According to HSE06 hybrid DFT, a C–Ta defect pair (C_{O}–Ta_{Hf}) in monoclinic HfO₂ (charge -2, spin 1/2, on the O site with 4 Hf at a mean 2.20 Å, about C1 symmetry, nucleus: Hf with 6 O at 2.06 to 2.27 Å and 1 C at 2.19 Å, 3.42 Å from the atom with the most spin) (remark: hardly checked against measurements for such a metal; the isotropic part lacks core polarization) has an isotropic ¹⁷⁷Hf hyperfine coupling a of 12.0 MHz and an axial ¹⁷⁷Hf hyperfine coupling b (A∥ = a + 2b) of -0.94 MHz.
According to r²SCAN on HSE06 geometries, an Al–Si defect pair (Al_{Hf}–Si_{Hf}) in ordered Hf₀.₅Zr₀.₅O₂ [#7] (polar orthorhombic phase, Hf and Zr in alternate (001) planes, charge 0, spin 1/2, about C1 symmetry, nucleus: Hf with 7 O at 2.05 to 2.37 Å, 3.6 Å from the atom with the most spin) (remark: a lower, rearranged state exists; the isotropic part lacks core polarization) has an isotropic ¹⁷⁷Hf hyperfine coupling a of -9.03 MHz and an axial ¹⁷⁷Hf hyperfine coupling b (A∥ = a + 2b) of 0.70 MHz.